Calculated properties

With DFT-HSE06, we obtain for YbZnPb [P63mc] a calculated Eg of 0.00 eV.

Calculations on monoclinic Ti10B3C3Si4 [P2/m] with DFT-PBEsol yield a calculated Eg of 0.00 eV.

Calculations on the (11-20) face of rhombohedral magnesium zirconate (MgZrO3) [R-3] (thickness t = 8.0 Å) with OFR2 yield a calculated Eg of 3.64 eV.

Calculations on tetragonal Pd5Fe3 (110) [P4/mmm] (thickness t = 3.8 Å) with DFT-r2SCAN yield a calculated Eg of 0.00 eV.

Calculations on a (110) film of RhCu4Al5 (about 9 Å thick ({310} on the underlying cubic axes)) with DFT-HSE06 yield a calculated Eg of 0.00 eV.

With r2SCAN+SOC, we obtain for tetragonal Ti2Ge [P4/nmm] a calculated Eg of 0.00 eV.

Calculations on the (100) surface of Sn4GeTe5 [I4] (4.9 Å film) with DFT-PBEsol yield a calculated Eg of 0.23 eV.

Calculations on a film with its surfaces parallel to the (110) planes of Na2KSb (thickness ≈ 8 Å, In substituted for the outermost Na) with DFT-HSE06 yield a calculated Eg of 0.00 eV.